substrate-free ZrO2 film with a thickness of 8 cation layers, cut parallel to the (011) plane of the polar Pca21 crystal, polar c axis, coverage of 2 H2O per 38 Å² on each face
functional: r²SCAN+rVV10
remark: not checked against measurements; it may have no barrier to the lower form; only metastable
interlayer spacing between cation layers 1 and 2 (numbered from the positively polarized surface): 1.510 Å
interlayer spacing between cation layers 2 and 3 (numbered from the positively polarized surface): 1.960 Å
interlayer spacing between cation layers 3 and 4 (numbered from the positively polarized surface): 1.749 Å
interlayer spacing between cation layers 4 and 5 (numbered from the positively polarized surface): 1.866 Å
interlayer spacing between cation layers 5 and 6 (numbered from the positively polarized surface): 1.727 Å
interlayer spacing between cation layers 6 and 7 (numbered from the positively polarized surface): 1.895 Å

the aqueous cleavage of the Ge-O bond of GeCl2(OH)-OGeH3 (a cluster model of GeO2) by H2O2 (keeping its O-O bond), 3 further explicit waters, etchant at 1 mol/L, associative path
functional: ωB97M-V/SMD//B3LYP-D4
remark: this method missed its lab check
Gibbs free energy barrier at 25 °C (largest rise from the reactants or any preceding minimum): 55.2 kJ/mol
decadic logarithm of the Eyring–Polanyi rate per bond in s⁻¹ at 25 °C with etchant at 1 mol dm⁻³: 3.1
log k2 (Eyring, per bond, k2 in M⁻¹ s⁻¹, 25 °C, infinite dilution): 3.1

beta-silicon nitride, manganese atom occupying a silicon lattice site, q = -2, S = 5/2, without phonon–carrier scattering, orientational average
functional: r²SCAN + T-matrix and Boltzmann transport
remark: this method missed its lab check on dopants that give free carriers; the defect's scattering is probably a little low; leaves out scattering by the defect's spin or reorientation; may not be converged in the phonon mesh; this method makes the pure crystal's conductivity far too high; a defect's relative effect may be much too large
defect density threshold for 10% suppression of κph at T = 300 K: 2.7e+18 per cm³
defect density threshold for 50% suppression of κph at T = 300 K: 4.2e+19 per cm³

reaction of OH⁻ with the cyclic SiF2O(SiH2O) cluster in water (strained SiO2 model, breaking the Si–O bond of SiF2-O), 1 M etchant, 3 more waters treated explicitly, associative channel
functional: PBE0-D3(BJ)/SMD//B3LYP-D4
remark: this method missed its lab check
free energy of the pre-reaction complex with respect to the isolated reactants at 25 °C: 37.0 kJ/mol
Gibbs free energy change for forming the intermediate adduct from the separated reactants at 25 °C: -114.6 kJ/mol
ΔG of TS2 vs. separated reactants (Si–O cleavage, 25 °C): -108.9 kJ/mol
ΔG(separated reactants → product complex) at 25 °C: -168.3 kJ/mol

zinc-blende GaAs [F-43m], interstitial O, charge -2
functional: DFT (PBEsol)
interatomic separation r(O-Ga) for the 4 Ga atoms closest to O: 2.08 Å
stretching force constant between oxygen and each of its 4 nearest gallium atoms: 2.3 eV/Å²
interatomic separation r(O-As) for the 6 As atoms closest to O: 2.98 Å
stretching force constant between oxygen and each of its 6 nearest arsenic atoms: 2.1 eV/Å²

first intermediate in the aqueous cleavage of the W-O bond of WO2(OH)-OWO2OH (a cluster model of WO3) by HF with H3O⁺, 3 further explicit waters, etchant at 1 mol/L, its parts already together, a path on which the metal first binds the new group; at this point: with the bond whole and a new group other than water on the metal
functional: B3LYP-D4/C-PCM
d(W–O) for the bond to the leaving group: 1.829 Å
interatomic distance between W and F in the new bond: 1.922 Å
angle between the newly formed bond and the leaving-group bond: 152 °

ZnO (zinc oxide), zinc monovacancy neighboring a silicon atom occupying a zinc lattice site, charge 0, atom: O with 3 Zn at 1.88 to 1.89 Å, 2.1 Å from the defect
functional: HSE06 ΔSCF on r²SCAN geometries
remark: such values missed their lab check
O 1s binding energy shift with respect to the pristine bulk: -1.33 eV

amorphous indium gallium oxide with an atomic In:Ga ratio of 1:5, O atom (bonded to 1 In and 2 Ga; 2.83 Å from the defect) at an O vacancy holding one H (charge +1; as H on metal; the missing O was bonded to 3 Ga; nearest metals Ga at 1.8 Å, Ga at 2.2 Å, Ga at 2.3 Å, Ga at 2.8 Å and Ga at 3.4 Å)
functional: LAK on r²SCAN geometries
remark: such values missed their lab check; a learned potential made the glass; the sign means little, as η is near 1
nuclear quadrupole coupling constant C_Q of ¹⁷O: 5.19 MHz

(101)-oriented α-cristobalite SiO2 with a single-silanol surface concentration of 4.9 × 10¹⁴ cm⁻², O atom (in C9H24HfN3O3; bonded to 2 O) of the adsorbed product of the step O-Hf(NEtMe)3* + O3 → O-Hf(NEtMe)2(NMeCHMe-OOOH)* (earlier: Hf(NEtMe)4 binds at O-H and loses NEtMe as HNEtMe), surface coverage 0.61 nm⁻²
functional: HSE06 ΔSCF on r²SCAN+rVV10 geometries
remark: not checked against measurements; the product may have lower forms; less sure, as electrons probably drifted into a level that the hole pulls down
core-level O 1s binding-energy shift (relative to O bonded to 2 O in gaseous O3): -7.13 eV

CCHCCHCO(ads) → CHCCHC(ads) + CO(ads) on Ni(111)
functional: r²SCAN+rVV10//rev-vdW-DF2
remark: not checked against measurements
surface reaction energy ΔE, each adsorbate in its own cell: -0.50 eV

aqueous Si-Si bond oxidation reaction SiH(OH)2-SiH3 + H2O2 (cluster model of silicon), stepwise oxidation mechanism, 3 additional explicit waters, etchant concentration 1 mol/L
functional: r²SCAN-D4/SMD//B3LYP-D4
remark: this method missed its lab check
Gibbs free energy barrier at 25 °C (largest rise from the reactants or any preceding minimum): 53.8 kJ/mol
decadic logarithm of the Eyring–Polanyi rate per bond in s⁻¹ at 25 °C with etchant at 1 mol dm⁻³: 3.4

polar orthorhombic (Pca21) HfO2 with Gd on 6.25% of the cation sites and compensating vacancies on 1.56% of the O sites, one Hf30Gd2O63 quasi-random supercell as a single-domain (111) film, equibiaxial strain of +3%, Voigt axes set with 1 on the long axis and 3 on the polarization vector counted from the fluorite structure
functional: DFT (PBEsol)
remark: not checked against measurements; functionals disagree widely
piezoelectric tensor element e33: -2.17 C/m²

bare Rh(111) surface, Cl atom (bonded to 3 Rh of the surface) of reacted HCl (split into Cl (on Rh) and H (on Rh)), surface coverage 1.01 nm⁻²
functional: r²SCAN on r²SCAN+rVV10 geometries
remark: other products may be lower
ground-state q_Bader(Cl): -0.40 e
QTAIM charge of Cl in the presence of the core hole, including the hole's charge: -0.01 e
extra electrons in the adsorbate's Bader volumes with the core hole relative to the ground state (overestimate of charge transfer): 0.61

AlN (aluminum nitride), nitrogen monovacancy, total magnetization (μB): 0 for q = -1, 1 for q = -2
functional: HSE06 hybrid DFT
remark: the spin is unsure
offset ΔQ of the potential energy curve minima for charge states -1 and -2: 2.93 amu^½ Å
maximum ionic displacement between the -1 and -2 charge states: 0.29 Å

the reaction CH3CH(CH2)NC(CH2)NC(CH3)CH3* → CH3CH(CH2)NC(CH2)N* + CH3CCH3* on Ni/Si-terminated NiSi(111)
functional: harmonic transition-state theory on r²SCAN+rVV10//rev-vdW-DF2
remark: the same calculation in rev-vdW-DF2 missed its lab check on barriers
log₁₀(k_−1/s⁻¹), reverse step, per site with θ = 1 for each reacting adsorbate, T = 300 °C: 1.4

Ge (germanium) [P63/mmc], Ge-site B substitution at the I3 (T2) fault lying in the (0001) plane, net charge -1 e
functional: r²SCAN (VASP)
remark: not checked against measurements
E_seg at the site nearest the fault plane, negative for binding: -0.012 eV
ΔE_seg (most favorable site near the fault, negative = segregation favored): -0.063 eV

bare Cu(111), reaction SiMe2(tBu)(NMe2) → SiMe2(tBu)* + NMe2* (SiMe2(tBu)(NMe2) = (tert-butyl)(dimethylamino)dimethylsilane), 0.88 nm² cell, gas at 10 Pa
functional: transition-state theory on optB88-vdW//r²SCAN+rVV10
remark: r2SCAN+rVV10 missed its lab check on sticking probabilities; the product can fall back, so it assumes a further step that takes 1 s; with estimated vibrations
base-10 logarithm of the per-site net rate in s⁻¹ at 150 °C, assuming no competing reactions: -16.4
base-10 logarithm of the per-site net rate in s⁻¹ at 250 °C, assuming no competing reactions: -13.7
base-10 logarithm of the per-site net rate in s⁻¹ at 350 °C, assuming no competing reactions: -13.2
base-10 logarithm of the per-site net rate in s⁻¹ at 450 °C, assuming no competing reactions: -13.4

gas-phase reaction InMe2(NSi2H6) → InMe2 + NSi2H6, NSi2H6: disilylamido
functional: a collision-limit estimate on CCSD(T)//PBE0-D3(BJ)
remark: not checked against measurements
upper bound on log10(k∞/s⁻¹) at 200 °C: -20.9
upper bound on log10(k∞/s⁻¹) at 300 °C: -13.8
upper bound on log10(k∞/s⁻¹) at 400 °C: -8.8

bromellite (beryllium oxide), phosphorus atom occupying a beryllium lattice site, q = +3, defect density 1×10²⁰ cm⁻³, RTA at 300 K, without phonon-carrier scattering
functional: HSE06 (partly with r²SCAN force constants) + T-matrix and Boltzmann transport
remark: the same calculation in r2SCAN missed its lab check on dopants that give free carriers; the defect's scattering is probably a little low; from a small supercell, whose images affect the defect strongly; the force constants are rough
phonon frequency at 50% thermal conductivity accumulation: 5.6 THz
Λph at 50% cumulative κph: 110 nm

monoclinic HfO2 [P21/c], C on O's site next to Mg on Hf's site, charge +2, at a 3-fold site of O, C1 symmetry, local vibrational mode: the 2nd highest of 3, mainly a stretch of O-C
functional: RPBE at r²SCAN's lattice
remark: its lab check passed, but had no case like this
harmonic wavenumber: 1068 cm-1

RuCp2 adsorbed on a free monolayer of MoS2, with one top S in 16 missing, coverage 0.72 per nm², intact
functional: rev-vdW-DF2//r²SCAN+rVV10
remark: not checked against measurements; the gap nearly closes, so it's sensitive to the cell and method
adsorption energy E_ads (negative = exothermic): -0.52 eV

a Ga dangling bond (backed by two As and one O) with Si in place of the Ga near the interface of Al2O3 on cation-terminated In0.5Ga0.5As(001), 0.4 Å into the In0.5Ga0.5As from interface 1, the upper cation-terminated (001) face of In0.5Ga0.5As against Al2O3
functional: r2SCAN meta-GGA
remark: one site in one model; the defect moves or rebonds away from this site; the same calculation in HSE06 missed its lab check
Et − Ev (+1/0), In0.5Ga0.5As: 0.12 eV

PO on Ni-terminated δ-Ni2Si(100), indexed with b < a < c
functional: rev-vdW-DF2
q_Bader(ads): -0.90 e
adsorption-induced work function change at a coverage of one adsorbate per 1.05 nm²: 0.13 eV
highest harmonic wavenumber of the adsorbate: 473 cm-1

isolated system of one neutral rubidium atom and one neutral tellurium atom, lowest state found, impact parameter b = 0, vs. Ecm
functional: scalar-relativistic LDA
remark: not checked against measurements
minimum approach distance at an energy of 1 eV: 2.211 Å
minimum approach distance at an energy of 3 eV: 2.084 Å
minimum approach distance at an energy of 10 eV: 1.839 Å
minimum approach distance at an energy of 30 eV: 1.552 Å
minimum approach distance at an energy of 100 eV: 1.230 Å
minimum approach distance at an energy of 300 eV: 0.947 Å

amorphous InGaZnO4, In atom (bonded to 5 O; 3.88 Å from the defect) at interstitial H (charge -1; as H on metal; nearest metals Ga at 1.6 Å, Zn at 1.8 Å, Zn at 2.9 Å, Ga at 3.1 Å and Zn at 3.5 Å)
functional: r2SCAN meta-GGA
remark: not checked against measurements; a learned potential made the glass; usually not the lowest form at this charge; includes a lasting rearrangement of the glass; without the cell's charged background, about 0.2 eV higher per unit of positive charge; with the core hole its sign may differ
initial-state contribution to the In 1s binding energy shift from the average over In atoms in the defect-free film: -0.05 eV
initial-state contribution to the In 1s binding energy shift, referenced to the same atom with no defect present: -0.05 eV

W (tungsten) [Im-3m], (112)[-1-11] shear test under a steady hydrostatic tensile preload of 2 GPa, otherwise free to deform, stress and strain zeroed after preloading
functional: r2SCAN meta-GGA
enthalpy change on shearing to 1.4% strain at constant pressure: 1.7 meV per atom
enthalpy change on shearing to 3.5% strain at constant pressure: 10.2 meV per atom
enthalpy change on shearing to 7% strain at constant pressure: 39.4 meV per atom
enthalpy change on shearing to 10.5% strain at constant pressure: 84.9 meV per atom
enthalpy change on shearing to 14% strain at constant pressure: 143.0 meV per atom
enthalpy change on shearing to 17.5% strain at constant pressure: 208.2 meV per atom

gas-phase reaction SiMe3Cl + H2O → SiMe2Cl(OH) + CH4
functional: ωB97M-V//PBE0-D3(BJ)
remark: not checked against measurements; the barrier from the reactants' complex may be much higher
HTS − ΣH(separated reactants) at 298 K, one step: 181.5 kJ/mol
single-step activation free energy from separated reactants at 298 K and 1 bar: 225 kJ/mol
single-step activation free energy from separated reactants at 500 K and 1 bar: 256 kJ/mol
single-step activation free energy from separated reactants at 700 K and 1 bar: 286 kJ/mol

a-Al2O3/a-InGaZnO4 stack, In atom (bonded to 3 O at 2.06 to 2.19 Å and 1 N at 2.16 Å; bonded to the added N; 1.0 Å into the amorphous Al2O3 from the interface) at an O vacancy with added N (charge -1; 2.6 Å into the amorphous Al2O3 from the interface) in a stack
functional: PBEsol ΔSCF on HSE06 geometries
remark: atoms' shifts narrowly missed their lab check; one small model of the interface; includes a wider rearrangement of the stack
ΔEB(In 3d) relative to the same atom in the defect-free system: 0.17 eV
initial-state In 3d binding energy shift relative to the same atom in the defect-free structure: 0.30 eV
core-hole screening contribution to the In 3d shift with respect to the same atom in the absence of the defect: -0.13 eV

gaseous RuMeF2, name: difluoro(methyl)ruthenium
functional: CCSD(T)//ωB97X-D3(BJ)
remark: not checked against measurements; a ground state's spin is unsure
IP_ad: 9.64 eV

Si (silicon) [Fd-3m], cleavage along the (211) plane, faces terminated by complementary parts of a single atomic layer
functional: r2SCAN meta-GGA
remark: this cut was chosen for its relaxed work, and a flat one may break fewer bonds
traction at a rigid opening displacement of 0.15 Å: 12.8 GPa
traction at a rigid opening displacement of 0.3 Å: 20.1 GPa
traction at a rigid opening displacement of 0.45 Å: 23.9 GPa
traction at a rigid opening displacement of 0.6 Å: 25.4 GPa
traction at a rigid opening displacement of 0.69 Å: 25.6 GPa
traction at a rigid opening displacement of 0.8 Å: 25.4 GPa

perovskite LaAlO3, (110) film at 0% biaxial strain, space group C2/c
functional: DFT (PBEsol)
remark: not checked against measurements; its symmetry isn't settled
softest optical mode frequency at Γ (20 atoms per cell, LO-TO splitting not included): 15 cm-1
highest zone-centre optical phonon frequency in the 20-atom cell without LO-TO splitting: 755 cm-1

polar orthorhombic (Pca21) ZrO2 with Al on 6.25% of the cation sites and compensating vacancies on 1.56% of the O sites, (001) layer under equibiaxial strain of -2%, one Zr30Al2O63 special quasi-random cell, domain-wall-free switching through Pbcm with oxygen displaced across the cation layers
functional: HSE06 on r²SCAN+rVV10 geometries
calculated band gap Eg (at the transition state): 4.93 eV